Calculated properties

Compound, System, Functional, Remark, Result
a-Ga-Zn-O (cation ratio Ga:Zn = 2:1), "Ga atom (bonded to 4 O; 3.39 Å from the defect) at interstitial H (charge -1; as a hydroxyl; nearest metals Zn at 2.3 Å, Ga at 2.5 Å, Ga at 3.1 Å, Zn at 3.4 Å and Ga at 3.4 Å)", HSE06 on r²SCAN geometries, such values missed their lab check; a learned potential made the glass; metals trap two of the electrons, ⁷¹Ga quadrupole coupling constant (C_Q) -17.3 MHz
a-In-Ga-O (cation ratio In:Ga = 1:5), "Ga atom (bonded to 4 O; to 5 O without the defect; 3.80 Å from the defect) at an O vacancy holding one H (charge +1; as H on metal; the missing O was bonded to 1 In and 2 Ga; nearest metals Ga at 1.7 Å, In at 2.2 Å, Ga at 2.8 Å, Ga at 3.0 Å and Ga at 3.3 Å)", r²SCAN, such values missed their lab check; a learned potential made the glass; includes a lasting rearrangement of the glass, ⁷¹Ga quadrupole coupling constant (C_Q) 20.1 MHz; EFG asymmetry parameter η 0.23